LaAgO2 (R-3m)
functional: optB88-vdW
incompressibility: 94 GPa

Nb2CN (Imma), -1% uniaxial strain along [100]
functional: DFT-PBE
longest C–neighbour distance in the first coordination sphere: 2.235 angstrom
mean ε_trans: 0.245 %